DFT results

Task: estimate the DFT (r2SCAN) result for HoTiSi in P4/nmm.
Answer: average self-force constant of Ho 111 N/m, average self-force constant of Ti 136 N/m and average self-force constant of Si 124 N/m

Task: estimate the r2SCAN+rVV10 result for CaAgBi in P63mc, hexagonal (evaluated at temperature T = 300 K).
Answer: κ_lat (a axis) 1.8 W m-1 K-1, lattice thermal conductivity κ_l in the b direction 1.8 W m-1 K-1 and κ_L,c 1.9 W m-1 K-1

Task: estimate the r2SCAN and HSE06 result for BaCuTe2O7 in Ama2, orthorhombic (remark: signs depend on the cell's orientation).
Answer: d15 0.1 pC/N, d24 -4.0 pC/N, d31 0.2 pC/N, d32 -1.6 pC/N and d33 -2.7 pC/N

Q: What does DFT (r2SCAN) give for K3La(AsO4)2 in P21, monoclinic?
A: The elastic constant C46 is -0.4 GPa.

Q: What does r2SCAN+rVV10 give for YScSe3 in R3 (at 600 K)?
A: The κ_lat (a axis) is 1.8 W m-1 K-1, the lattice thermal conductivity κ_l in the b direction is 1.8 W m-1 K-1 and the κ_L,c is 1.5 W m-1 K-1.

Task: estimate the r2SCAN + SOC result for Mg2ZnN2 in C2/m, monoclinic (remark: The undoped crystal's own electrons and holes change the coefficient by 10 μV/K or more up to 10¹⁹ per cm³ at 900 K, and the second set's often at heavier doping and lower temperature too. Those values hang on the gap, and on giving electrons and holes the same relaxation time. r2SCAN usually makes a gap too narrow. HSE06 gives these bands a gap of 1.71 eV).
Answer: intrinsic carrier conc. (T = 600 K) 4.6e+15 per cm³ and intrinsic carrier conc. (T = 900 K) 2.5e+17 per cm³

Task: estimate the DFT (r2SCAN) result for ScAlO3 in P21/m, monoclinic.
Answer: 1D u_rms(Sc) at 0 K 0.039 Å, 1D u_rms(Al) at 0 K 0.042 Å and 1D u_rms(O) at 0 K 0.053 Å

Task: estimate the HSE06 + SOC result for conduction electrons in CaAl2O4 in P21/m, monoclinic.
Answer: maximum S²σ/τ at room temperature 17 ×10¹⁰ W/(m K² s), maximum S²σ/τ at 600 K 40 ×10¹⁰ W/(m K² s) and maximum S²σ/τ at 900 K 59 ×10¹⁰ W/(m K² s)

Q: What does DFT (r2SCAN) give for NiZnSb in F-43m, cubic?
A: The transition temperature T_c calculated with μ* set to 0.10 is 0.11 K and the transition temperature T_c calculated with μ* set to 0.16 is 0.00 K.

Task: estimate the r2SCAN + SOC result for holes in KCuHfS3 in Cmcm, orthorhombic (remark: The undoped crystal's own electrons and holes change the coefficient by 10 μV/K or more up to 10¹⁸ per cm³ at 900 K, and the second set's often at heavier doping and lower temperature too. Those values hang on the gap, and on giving electrons and holes the same relaxation time. r2SCAN usually makes a gap too narrow. HSE06 gives these bands a gap of 1.64 eV).
Answer: S (600 K, doping 1e+18 cm⁻³) 604 uV/K, S (600 K, doping 1e+19 cm⁻³) 406 uV/K, S (600 K, doping 1e+20 cm⁻³) 210 uV/K and S (600 K, doping 1e+21 cm⁻³) 54 uV/K

Task: estimate the r2SCAN+rVV10 result for β-GaS in P63/mmc, hexagonal.
Answer: average frequency weighted by the Ga partial VDOS 177 1/cm and average frequency weighted by the S partial VDOS 267 1/cm

Task: estimate the r2SCAN+rVV10 and r2SCAN result for Hf3TiS8 in R-3m.
Answer: position of the strongest infrared absorption band 134 1/cm, intensity of the strongest IR band 6621 km/mol, total IR intensity 9934 km/mol and highest infrared-active longitudinal optical mode frequency 345 1/cm

Task: estimate the DFT (r2SCAN) result for K2BaTa2O7 in I4/mmm, tetragonal (evaluated at temperature T = 300 K).
Answer: third-order anharmonic force in classically sampled thermal configurations as a percent of the harmonic force 15, 100 × τ_4ph⁻¹/τ_total⁻¹ for heat-carrying modes 11 and percentage of κ_lat carried by phonon coherences 6

Q: What does DFT (r2SCAN) give for Sr2LaIrO6 in R-3?
A: The formation enthalpy is -2.50 eV atom⁻¹.

Task: estimate the HSE06 + SOC result for Ag3PO4 in P-43n.
Answer: undoped Seebeck coefficient at 900 K in the density-of-states scattering model -978 uV/K

Q: What does HSE06 + SOC give for W2Se3S in P-6m2, hexagonal?
A: The thermoelectric power of the undoped crystal at 600 K is -146 uV/K and the thermoelectric power of the undoped crystal at 900 K is -101 uV/K.

Q: What does HSE06 + SOC give for holes in Ag2MgSnS4 in I-4, tetragonal?
A: The max. power factor/τ (Seebeck magnitude ≥ 100 μV/K, T = 300 K) is 11 ×10¹⁰ W/(m K² s).

Q: What does DFT (r2SCAN) give for Ba2Mg2B2TeO10 in Cmce?
A: The closest B–O contact distance is 1.36 Å, the closest Te–O contact distance is 1.91 Å, the closest Mg–O contact distance is 2.09 Å and the closest Ba–O contact distance is 2.64 Å.

Task: estimate the DFT (r2SCAN) result for YTiSbO6 in P-31c, trigonal (evaluated at temperature T = 300 K).
Answer: κ_lat (a axis) 8.6 W m-1 K-1, lattice thermal conductivity κ_l in the b direction 8.6 W m-1 K-1 and κ_L,c 7.0 W m-1 K-1

Task: estimate the r2SCAN + SOC result for SnSb2Te4 in R-3m, rhombohedral (remark: The undoped crystal's own electrons and holes change the coefficient by 10 μV/K or more up to 10¹⁸ per cm³ at 300 K, up to 10¹⁹ at 600 K and up to 10²⁰ at 900 K, and the second set's often at heavier doping and lower temperature too. Those values hang on the gap, and on giving electrons and holes the same relaxation time. r2SCAN usually makes a gap too narrow. HSE06 gives these bands a gap of 0.12 eV).
Answer: undoped Seebeck coefficient at room temperature in the density-of-states scattering model 14 uV/K, undoped Seebeck coefficient at 600 K in the density-of-states scattering model 10 uV/K and undoped Seebeck coefficient at 900 K in the density-of-states scattering model 10 uV/K

Q: What does DFT (r2SCAN) give for MgZrNi2Sb2 in I-42d, tetragonal (evaluated at temperature T = 300 K)?
A: The 50% thermal conductivity accumulation frequency at 100 nm grain size is 83 1/cm and the 90% thermal conductivity accumulation frequency at 100 nm grain size is 153 1/cm.

Task: estimate the DFT (r2SCAN) result for TaPt2 in Cmcm, orthorhombic.
Answer: RMS Fermi speed 0.58 ×10⁶ m/s, ħω_ln 9.6 meV, root-mean-square phonon energy ħω_2 weighted by electron–phonon coupling 12 meV, electron-phonon coupling constant λ times mean square phonon energy 58 meV², λ-weighted median phonon energy 10 meV and maximum phonon energy 25 meV

Task: estimate the r2SCAN+U result for NiF3 in R-3, rhombohedral.
Answer: 1D u_rms(Ni) at 0 K 0.037 Å and 1D u_rms(F) at 0 K 0.059 Å

Q: What does r2SCAN+U give for Y3VO6 in R-3, rhombohedral?
A: The √⟨u_c²⟩ of Y at 298 K is 0.070 Å, the square root of the mean-square displacement (MSD) of Y along an axis normal to c at 298 K is 0.063 Å, the √⟨u_c²⟩ of V at 298 K is 0.067 Å, the square root of the mean-square displacement (MSD) of V along an axis normal to c at 298 K is 0.061 Å, the √⟨u_c²⟩ of O at 298 K is 0.083 Å and the square root of the mean-square displacement (MSD) of O along an axis normal to c at 298 K is 0.078 Å.